DFT results

| Compound | Case | Functional | Result |
|---|---|---|---|
| an isolated pair of neutral Ga and Ta atoms | lowest electronic state found | scalar-relativistic r2SCAN | highest occupied molecular orbital (HOMO) energy at r = 2.4 Å -4.36 eV |
| an isolated pair of neutral He and Hg atoms | lowest electronic state found | scalar-relativistic r2SCAN | highest occupied molecular orbital (HOMO) energy at r = 0.35 Å -3.80 eV; highest occupied molecular orbital (HOMO) energy at r = 0.4 Å -3.75 eV; highest occupied molecular orbital (HOMO) energy at r = 0.45 Å -3.71 eV; highest occupied molecular orbital (HOMO) energy at r = 0.5 Å -3.73 eV; highest occupied molecular orbital (HOMO) energy at r = 0.6 Å -3.75 eV; highest occupied molecular orbital (HOMO) energy at r = 0.7 Å -3.76 eV |
| free pair of neutral sulfur and rhenium atoms | in the lowest electronic state located | scalar-relativistic r2SCAN | highest occupied molecular orbital (HOMO) energy at r = 2 Å -4.91 eV |
| free pair of neutral barium and hafnium atoms | in the lowest electronic state located | scalar-relativistic r2SCAN | highest occupied molecular orbital (HOMO) energy at r = 0.4 Å -5.00 eV; highest occupied molecular orbital (HOMO) energy at r = 0.45 Å -3.20 eV; highest occupied molecular orbital (HOMO) energy at r = 0.5 Å -4.83 eV; highest occupied molecular orbital (HOMO) energy at r = 0.6 Å -4.38 eV; highest occupied molecular orbital (HOMO) energy at r = 0.7 Å -2.34 eV; highest occupied molecular orbital (HOMO) energy at r = 0.8 Å -3.71 eV |
| pair of neutral Cu atoms in vacuum | in the lowest electronic state located | scalar-relativistic r2SCAN | highest occupied molecular orbital (HOMO) energy at r = 2 Å -4.58 eV |
| free pair of neutral neon and lanthanum atoms | in the lowest electronic state located | scalar-relativistic r2SCAN | highest occupied molecular orbital (HOMO) energy at r = 0.2 Å -2.59 eV; highest occupied molecular orbital (HOMO) energy at r = 0.25 Å -2.28 eV; highest occupied molecular orbital (HOMO) energy at r = 0.3 Å -2.23 eV; highest occupied molecular orbital (HOMO) energy at r = 0.35 Å -2.24 eV; highest occupied molecular orbital (HOMO) energy at r = 0.4 Å -2.33 eV; highest occupied molecular orbital (HOMO) energy at r = 0.45 Å -3.05 eV |
| free pair of neutral hydrogen and zinc atoms | in the lowest electronic state located | scalar-relativistic r2SCAN | highest occupied molecular orbital (HOMO) energy at r = 0.6 Å -3.57 eV; highest occupied molecular orbital (HOMO) energy at r = 0.7 Å -3.71 eV; highest occupied molecular orbital (HOMO) energy at r = 0.8 Å -3.87 eV; highest occupied molecular orbital (HOMO) energy at r = 0.9 Å -4.03 eV; highest occupied molecular orbital (HOMO) energy at r = 1 Å -4.17 eV; highest occupied molecular orbital (HOMO) energy at r = 1.1 Å -4.31 eV |
| free pair of neutral krypton and cesium atoms | in the lowest electronic state located | scalar-relativistic r2SCAN | highest occupied molecular orbital (HOMO) energy at r = 0.3 Å -3.50 eV; highest occupied molecular orbital (HOMO) energy at r = 0.35 Å -2.68 eV; highest occupied molecular orbital (HOMO) energy at r = 0.4 Å -2.51 eV; highest occupied molecular orbital (HOMO) energy at r = 0.45 Å -3.94 eV; highest occupied molecular orbital (HOMO) energy at r = 0.5 Å -3.98 eV; highest occupied molecular orbital (HOMO) energy at r = 0.6 Å -3.42 eV |
| free pair of neutral hydrogen and neon atoms | in the lowest electronic state located | scalar-relativistic r2SCAN | highest occupied molecular orbital (HOMO) energy at r = 2 Å -7.66 eV; highest occupied molecular orbital (HOMO) energy at r = 2.2 Å -7.83 eV; highest occupied molecular orbital (HOMO) energy at r = 2.4 Å -7.93 eV |
| an isolated pair of neutral H and Cr atoms | lowest electronic state found | scalar-relativistic r2SCAN | highest occupied molecular orbital (HOMO) energy at r = 0.25 Å -3.26 eV; highest occupied molecular orbital (HOMO) energy at r = 0.3 Å -3.16 eV; highest occupied molecular orbital (HOMO) energy at r = 0.35 Å -3.09 eV; highest occupied molecular orbital (HOMO) energy at r = 0.4 Å -3.05 eV; highest occupied molecular orbital (HOMO) energy at r = 0.45 Å -3.00 eV; highest occupied molecular orbital (HOMO) energy at r = 0.5 Å -2.98 eV |
| free pair of neutral helium and cadmium atoms | in the lowest electronic state located | scalar-relativistic r2SCAN | highest occupied molecular orbital (HOMO) energy at r = 0.3 Å -3.93 eV; highest occupied molecular orbital (HOMO) energy at r = 0.35 Å -3.85 eV; highest occupied molecular orbital (HOMO) energy at r = 0.4 Å -3.87 eV; highest occupied molecular orbital (HOMO) energy at r = 0.45 Å -3.88 eV; highest occupied molecular orbital (HOMO) energy at r = 0.5 Å -3.87 eV; highest occupied molecular orbital (HOMO) energy at r = 0.6 Å -3.84 eV |
| free pair of neutral calcium and selenium atoms | in the lowest electronic state located | scalar-relativistic r2SCAN | highest occupied molecular orbital (HOMO) energy at r = 0.25 Å -5.88 eV; highest occupied molecular orbital (HOMO) energy at r = 0.3 Å -5.22 eV; highest occupied molecular orbital (HOMO) energy at r = 0.35 Å -5.14 eV; highest occupied molecular orbital (HOMO) energy at r = 0.4 Å -5.29 eV; highest occupied molecular orbital (HOMO) energy at r = 0.45 Å -4.52 eV; highest occupied molecular orbital (HOMO) energy at r = 0.5 Å -3.95 eV |